Simulation summary

r²SCAN+rVV10 predicts that the reaction O-H* + Sn(OMe)4 → O-Sn(OMe)3* + MeOH (first ligand exchange) on hydroxylated β-Ga2O3(010) with 5.8 terminal and 5.8 bridging OH/nm² (1.37 nm² surface cell) has a r(Sn-O), bond formed, in the product geometry of 2.13 Å.